unsaturated bond on Ge coordinated by three O atoms close to where nitrided GeO2 meets the Ge(001) surface, 5.1 Å into the amorphous GeO2 from interface 1, total charge 0, reaction: Ge• + HF → Ge-F + H
functional: LC-ωPBE
remark: one path at one site in one model; the released atom ends up bonded, not free; an end point may not be fully relaxed; the path dips below its end; not checked against measurements
energy of the final state with respect to the neutral dangling bond plus free HF: -0.36 eV

Si dangling bond (backed by one Ge, one O and one Si) near the interface of HfO2/SiO2 on Si0.5Ge0.5(001) strained to Si, 0.4 Å into the Si0.5Ge0.5 from interface 4, the lower (001) face of Si0.5Ge0.5 against SiO2, total charge 0, reaction: among the atoms of Si• + HF, a step that breaks Hf-F and forms Si-F
functional: LC-ωPBE
remark: one path at one site in one model; the products have a lower arrangement; not checked against measurements
energy of the final state with respect to the neutral dangling bond plus free HF: -1.13 eV